In experiments on Se (hexagonal, P3121), the band gap is 1.77 eV. At the r2SCAN+D3(BJ) level, Se in R-3m, #166 shows a calculated band gap of 0.00 eV.
According to PBEsol, GaAl4N2P3 in I-4m2, #119 has a V/N of 15.7 Å3/atom.
At the PBEsol level, CoPtAs in F-43m, #216 shows a V/N of 14.7 Å3/atom.
At the HLE16 level, ordered Ga0.8Al0.2As0.2Sb0.8 in Imm2, #44 (remark: doubtful: the gap is so narrow that the bands may be inverted) shows a conduction-band effective mass of 0.02 m0.